Crystal; System; Method; Remark; Result
non-crystalline InGaZnO4 carrying 6.9 OH per nm² of surface; "C atom (bonded to 3 H and C; one of 4 alike) of intact adsorbed Hf(NEtMe)4, adsorbate coverage of 0.43 per nm²"; PBEsol ΔSCF on r²SCAN+rVV10 geometries; "its lab check passed, but had no case like this; one small patch, and a learned potential made the glass; the surface is metastable, as it has a lower form; at best metastable, as a reacted form is lower"; core-level C 1s binding energy (from the vacuum level of the adsorbate-free surface, calibrated to one measured line) 289.79 eV
bare monoclinic ZrO2(-111); C atom (bonded to 3 H and Al, and to Zr of the surface) of intact adsorbed AlMe2Cl, coverage 0.75 per nm²; r²SCAN ΔSCF on r²SCAN+rVV10 geometries; its lab check passed, but had no case like this; core-level C 1s binding energy (from the vacuum level of the adsorbate-free surface, calibrated to one measured line) 288.57 eV
low-cristobalite SiO2 (101) facet terminated by single silanols at 4.9/nm²; "C atom (in a molecule with no bond to the surface; bonded to 3 H and O; one of 2 alike) of intact adsorbed SiMe2(OMe)2, adsorbate coverage of 0.61 per nm²"; PBEsol ΔSCF on r²SCAN+rVV10 geometries; its lab check passed, but had no case like this; core-level C 1s binding energy (from the vacuum level of the adsorbate-free surface, calibrated to one measured line) 291.99 eV
pristine palladium (111) substrate; C atom (bonded to H and 2 C, and to Pd of the surface) of intact adsorbed Ru(EtCp)2, adsorbate coverage of 0.95 per nm²; r²SCAN ΔSCF on r²SCAN+rVV10 geometries; "its lab check passed, but had no case like this; partly dissociated, with a bond stretched by over 18%"; core-level C 1s binding energy (from the Fermi level, calibrated to one measured line) 283.84 eV